Calculated properties

## amorphous InGaZnO4 with 6.9 OH per nm², gain peak (mostly the O-H stretch of hydrogen-bonded OH bonded to Si) in the infrared difference spectrum (after less before, reacting groups only, field normal to the surface, 20 cm-1 line width) of the step O-Si(SiCl3)Cl2* + H2O → O-Si(SiCl3)Cl(OH)* + HCl (earlier: Si2Cl6 binds at O-H and loses Cl as HCl; SiCl3 = trichlorosilyl), 1.2 nm² cell
r2SCAN+rVV10 results
remark: not checked against measurements; one small patch, and a learned potential made the glass; the product may have lower forms
increase in IIR per cell, reported as one line of the same peak amplitude: 190 km/mol

## hydroxylated α-cristobalite SiO2(101) (single silanols, 4.9 OH/nm²), reaction O-TaCl4* + H2 → O-TaHCl3* + HCl (co-reactant's ligand exchange; following O-H* + TaCl5 → O-TaCl4* + HCl; the grafted Ta is bonded to one O and one OH of the surface), 1.63 nm² cell
RPBE//r2SCAN+rVV10 results
remark: not checked against measurements
energy of adsorption of the unreacted species (exothermic taken as negative): -0.04 eV
E(separated products) − E(separated reactants): 0.72 eV
ΔE_rxn (separated reactants → separated products, best site found): 0.83 eV
pre-desorption reaction energy E_rxn (vs. separated reactants): 0.85 eV
desorption energy of the gas-phase product: -0.12 eV

## zinc-blende cadmium telluride, substitutional arsenic on the tellurium site, net spin 1 μB at charge 0 and 0 μB at charge -1
HISS results
remark: one charge is never the lowest (negative U); from an extrapolated curve; such barriers missed their lab check, and real ones can be far lower
Marcus barrier for electron capture in charge state 0: 0.83 eV
Eb,p (classical, CC diagram, q = -1 before capture): 0.00 eV
Marcus barrier height for hole trapping at the defect with charge -1: 0.01 eV

## short-circuited capacitor of (100)-oriented tetragonal Hf0.5Zr0.5O2 (space group P42/nmc) with (110)-oriented platinum electrodes, 8 cation planes thick, ordered alloy, clamped to the polar phase's lattice, pseudocubic indices, fourfold axis in the plane along the polar phase's long axis, fcc Pt strained to fit the film, abrupt single-domain model
RPBE on r2SCAN+rVV10 geometries results
remark: not checked against measurements; the electrode is strained by up to 5.7%; an electrode reconstructed
magnitude of the film's internal electric field along the surface normal: 0.2 MV/cm

## Ga-Zn-O in the amorphous phase (Ga:Zn at. ratio 1:5), Zn atom (bonded to 4 O; 3.82 Å from the defect) at interstitial H (charge -1; as H on metal; nearest metals Zn at 1.6 Å, Zn at 1.6 Å, Zn at 2.8 Å, Zn at 2.9 Å and Zn at 3.2 Å)
LAK on r2SCAN geometries results
remark: such values missed their lab check; a learned potential made the glass; usually not the lowest form at this charge; includes a lasting rearrangement of the glass
zinc-67 quadrupolar coupling C_Q: 19.1 MHz

## pre-reaction complex of the gas-phase protolysis Ga(CH3O)2F + CH3OH → Ga(CH3O)3 + HF, singlet
ωB97X-D3(BJ) results
entropy difference ΔS vs. free reactants (298 K, 1 bar): -150.9 J/(mol K)
Hirshfeld charge of the first reactant fragment: -0.27 e

## Si–Si bond rupture in aqueous medium with OH⁻ as the etching species (silicon represented by the cluster SiH(SiH3)2–SiH3), 4 further explicit waters, etchant at 1 mol/L, associative path
r2SCAN-D4/SMD//B3LYP-D4 results
remark: this method missed its lab check
ΔGRC relative to isolated reactants (T = 25 °C): 28.7 kJ/mol
relative Gibbs energy of TS1 (Si-O formation, 25 °C, separated reactants taken as zero): 50.3 kJ/mol
Gibbs free energy of the first intermediate (adduct) relative to the separated reactants at 25 °C: 42.9 kJ/mol
free energy of the Si–Si cleavage transition state TS2 at 25 °C relative to the reactants at infinite separation: 65.4 kJ/mol
free energy of intermediate 2, with the bond cleaved and a new group on the centre, relative to the isolated reactants at 25 °C: 51.8 kJ/mol
Gibbs free energy of TS3 (H transfer) relative to the separated reactants at 25 °C: 44.9 kJ/mol

## Ga-Zn-O in the amorphous phase (Ga:Zn at. ratio 1:2), O atom (bonded to 4 Zn; 3.95 Å from the defect) at interstitial H (charge -1; as a hydroxyl; nearest metals Ga at 2.3 Å, Zn at 2.4 Å, Ga at 2.6 Å, Ga at 2.7 Å and Zn at 2.8 Å)
DFT-r2SCAN results
remark: such values missed their lab check; a learned potential made the glass; it may ionize in a larger cell; metals trap two of the electrons, and in HSE06 such forms are almost never as stable as charge +1
C_Q (e²qQ/h) of ¹⁷O: -1.72 MHz
quadrupolar asymmetry parameter ηQ: 0.21

## p(2×2)-reconstructed clean Si(100) with buckled dimers, one impact of a neutral 15 eV Ar atom, incident along the normal, on a line that passes 1.79 Å from Si at the top and 0.84 Å from Si 1.4 Å below the top, slab at 0 K
r2SCAN+rVV10 on r2SCAN geometries results
remark: not checked against measurements; one trajectory, not a mean; too near zero to tell its sign
ΔE from the pre-impact slab and free projectile to the relaxed slab and everything that left it, at rest: 0.22 eV

## initially bare NbN(100), after replacing 5.2 N per nm² by 3 Cl each, 0.78 nm² cell
r2SCAN+rVV10 results
remark: a rebuilt layer, which a real surface needn't reach; the slab may be too thin
average Bader charge on added Cl atoms coordinated to 2 Nb: -0.59 e
average Cl-Nb distance for added Cl with 2 bonded Nb neighbors: 2.462 Å

## single Co adatom on Al(111) with 0.25 ML Pt substituted into the top layer
DFT-PBEsol results
remark: the same calculation in r2SCAN+rVV10 missed its lab check on metal adatoms; a lower site may have been missed; the adatom is metastable, as it's lower once it enters or rearranges the surface; functionals disagree on its spin; the added element's arrangement is assumed
Eb of the adatom relative to the free atom (negative = bound): -4.286 eV

## hydroxylated α-Al2O3(0001) (15.3 bridging OH/nm²), ordered monolayer of the aminosilane C15H36N2Si (O-H* + R-SiMe2(NMe2) → O-SiMe2R* + HNMe2, R = 11-aminoundecyl), 2.04 molecules per nm², 2 per cell
rev-vdW-DF2 results
remark: not checked against measurements
reaction energy per molecule relative to the uncoated surface and gas-phase molecules (negative = favorable): -1.09 eV
SAM formation energy per area vs the unfunctionalized surface and gas-phase precursor (favorable when negative): -2.2 eV/nm²

## aqueous cleavage of the Ge-Si bond of GeH-Si at a corner of a ten-atom cage cut from silicon and capped with H, as on a (111) face, with Si elsewhere (a cluster model of SiGe) by OH⁻, 3 further explicit waters, etchant at 1 mol/L, direct path with no adduct
ωB97M-V/C-PCM//B3LYP-D4 results
remark: this method missed its lab check; the change with temperature is unreliable; ωB97M-V's barriers for Ge and SiGe are far above those from measured etch rates
decadic logarithm of the Eyring–Polanyi rate per bond in s⁻¹ at 80 °C with etchant at 1 mol dm⁻³: -7.6

## Al(C2H5)3Cl* → Al(C2H5)3* + Cl* on Al/Cu-terminated θ-CuAl2(101)
optB88-vdW//rev-vdW-DF2 results
remark: this method puts whole depositions too far uphill
reaction energy for separately adsorbed reactants and products: -0.26 eV

## inward diffusion of O on Mo/Si-terminated MoSi2 (110) (tetragonal), 1.9 O atoms/nm², from its most stable site on the surface to that up to 2.15 Å deep
rev-vdW-DF2 results
remark: not checked against measurements
overall energy barrier without zero-point correction: 2.15 eV
ZPE correction to the activation energy: -0.02 eV
preexponential factor A at 300 °C: 6.5e+12 s⁻¹

## alpha-gallium nitride, complex formed by substitutional arsenic on the nitrogen site and substitutional beryllium on the gallium site, charge 0, spin 1/2, about Cs symmetry
DD-PBE0 on HSE06 geometries results
N↑ − N↓ summed over all As atoms: 0.45 electrons
N↑ − N↓ summed over all Be atoms: 0.07 electrons
N↑ − N↓ summed over all Ga atoms: 0.08 electrons
N↑ − N↓ summed over all N atoms: 0.40 electrons

## tausonite (STO), substitutional potassium on the titanium site
DD-RSH-CAM results
(−3/−1) thermodynamic transition level above the valence band edge: 1.91 eV
(−3/−1) thermodynamic transition level below the conduction band edge: 2.36 eV

## decomposition of surface-bound BBr2 to surface-bound BBr and bromine adatom on Mo(110)
harmonic transition-state theory on optB88-vdW//rev-vdW-DF2 results
remark: the same calculation in rev-vdW-DF2 missed its lab check on barriers; no saddle, as the path falls straight to the products; a reactant or product has no intact minimum
log10 of the backward rate constant in site⁻¹ s⁻¹ at 300 °C and unit coverages: 0.7

## copper (No. 225), randomly distributed Ta_Cu substitutional defects, 12.0 per 100 lattice sites, atoms at rest, averaged over directions
PBEsol + Kubo-Greenwood results
residual (zero-temperature) resistivity: 122 uOhm cm
ρ_res/c (c = defect concentration): 10 μΩ cm per % of sites

## monoclinic HfO2 (P21/c), Sr on Hf's site next to Zr on Hf's site, charge -1, spin 1/2, about C1 symmetry, nucleus: Zr with 7 O at 1.94 to 2.29 Å, part of the defect, 3.84 Å from the atom with the most spin
DFT-HSE06 results
remark: the isotropic part is numerically unsure by about 3 MHz; the isotropic part lacks core polarization
isotropic ⁹¹Zr HFCC: 0.09 MHz

## migration of the Cl atom deeper into tetragonal WSi2 at its Si-terminated (112) surface, 1.2 Cl atoms/nm², from its most stable site on the surface to that 2.15 to 4.3 Å deep
RPBE + harmonic transition-state theory on rescaled rev-vdW-DF2 geometries and vibrations results
remark: not checked against measurements; rough, as the saddle is mainly a motion of other atoms; the saddle leads to a state with a displaced host atom
common logarithm of the first-order rate constant (s⁻¹) at 200 °C: -95.4
common logarithm of the first-order rate constant (s⁻¹) at 300 °C: -76.7
common logarithm of the first-order rate constant (s⁻¹) at 400 °C: -63.5

## OH⁻-induced splitting of the Si–Si linkage in Si(SiH3)2F-SiH3 (a molecular model of silicon) in water with N(CH3)4⁺ present, 3 further explicit waters, etchant at 1 mol/L, its parts already together, associative path
ωB97M-V/SMD//B3LYP-D4 results
remark: this method missed its lab check; in ωB97M-V/SMD it lies below a neighboring minimum, so is no barrier from that side; a structure keeps a stray imaginary mode
free energy of TS1 (Si–O formation with H transfer) relative to the isolated reactants at 25 °C: 13.4 kJ/mol

## In-Zn-O in the amorphous phase (In:Zn at. ratio 1:2), O atom (of a hydroxyl; neighbours In at 2.18 Å (which has 6 O), In at 2.19 Å (6 O); H at 0.967 Å; 0.97 Å from the defect) at an O vacancy holding two H (charge +2; as one H on metal and a hydroxyl; the missing O was bonded to 2 In and 2 Zn; nearest metals Zn at 1.9 Å, In at 2.4 Å, Zn at 2.7 Å, In at 2.7 Å and Zn at 3.1 Å)
HSE06 ΔSCF on r2SCAN geometries results
remark: a learned potential made the glass; without the cell's charged background, about 0.2 eV higher per unit of positive charge
XPS chemical shift ΔEb of the O 1s level relative to its mean in the defect-free film: 1.55 eV

## F outdiffusion at Ir(211) (stepped surface), the most weakly bound atom of an adsorbed layer of 5.5 F atoms/nm² (4 per cell), with the others left on the surface, from its most stable site up to 2.15 Å deep to that on the surface
RPBE + harmonic transition-state theory on rescaled rev-vdW-DF2 geometries and vibrations results
remark: not checked against measurements; a host atom moved far off its site; metastable, as a structure with a displaced host atom lies lower; the saddle leads to a state with a displaced host atom
common logarithm of the first-order rate constant (s⁻¹) at 200 °C: 12.1
common logarithm of the first-order rate constant (s⁻¹) at 300 °C: 12.2
common logarithm of the first-order rate constant (s⁻¹) at 400 °C: 12.3

## AlN(10-10) (clean surface), surface Al atom (bonded to 3 N, and to Cl of the adsorbate; level with the adsorbate-free surface's top heavy atom; Al-N 1.79 to 1.90 Å, Al-adsorbate Cl 2.26 Å; one of 2 alike) beside the adsorbed product of the step TiCl4 → TiCl3* + Cl*, coverage 1.08 per nm²
r2SCAN ΔSCF on r2SCAN+rVV10 geometries results
remark: its lab check passed, but had no case like this; its calibration, in a metal, may not carry over; the product may have lower forms
Al 2p3/2 BE (vs. E_vac of the adsorbate-free surface, one-point calibration to experiment): 77.90 eV

## In-Zn-O in the amorphous phase (In:Zn at. ratio 1:5), O atom (bonded to 2 In and 2 Zn at 1.96 to 2.23 Å), defect-free, quenched sample 5
DFT-r2SCAN results
remark: such values missed their lab check; a learned potential made the glass
C_Q (e²qQ/h) of ¹⁷O: 4.24 MHz
quadrupolar asymmetry parameter ηQ: 0.07

## In-site-doped InP (F-43m) with 6.1×10²⁰ Tl atoms per cm³ (3.12% of that sublattice), periodic array of neutral dopants, at the undoped r2SCAN+rVV10 lattice, no spin-orbit coupling
TASK on r2SCAN geometries results
remark: the same calculation in HSE06 missed its lab check
computed ΔEg on doping (host-like band edges): -0.110 eV

## diffusion of the interstitial O along the coincidence interface of Si-terminated CoSi2(111) with Si-terminated 3C-SiC(111), matched at 9:13 surface cells, rotated by 13.9°, SiC strained by 1.5% and 1.5%
DFT-PBEsol results
remark: the same calculation in r2SCAN missed its lab check; an idealized interface; some host atoms leave their sites in the lowest form
E_seg relative to the same defect in bulk CoSi2 (negative = bound): -1.84 eV

## CH3C(CH)CH3(ads) → CH3C(C)CH3(ads) + H(ads) on Si-terminated Mo5Si3(110)
r2SCAN+rVV10//rev-vdW-DF2 results
remark: not checked against measurements
reaction energy for separately adsorbed reactants and products: -0.36 eV

## amorphous Ga-Zn oxide (Ga:Zn = 2:1), O atom (bonded to 2 Ga and 2 Zn at 1.88 to 2.14 Å), defect-free, quenched sample 6
HSE06 on r2SCAN geometries results
remark: such values missed their lab check; a learned potential made the glass
C_Q (e²qQ/h) of ¹⁷O: -4.17 MHz

## indium nitride (No. 186), wurtzite structure, in tension along [10-10], other stresses relaxed
DFT-r2SCAN results
bond distance r_In–N (bond with the largest elongation, ε_tensile = 0%): 2.161 Å
bond distance r_In–N (bond with the largest elongation, ε_tensile = 1%): 2.166 Å
bond distance r_In–N (bond with the largest elongation, ε_tensile = 2.5%): 2.175 Å
bond distance r_In–N (bond with the largest elongation, ε_tensile = 5%): 2.192 Å
bond distance r_In–N (bond with the largest elongation, ε_tensile = 7.5%): 2.211 Å
bond distance r_In–N (bond with the largest elongation, ε_tensile = 10%): 2.235 Å

## interstitial H in amorphous In-Zn oxide (In:Zn = 1:3), 153-atom sample no. 7, Fermi level at the conduction band minimum, against ½H2
HISS results
remark: a learned potential made the glass; the activation energy is too high, to judge by measurements
E_f + Em (lowest formation energy, long-range migration barrier), q = +1: 0.20 eV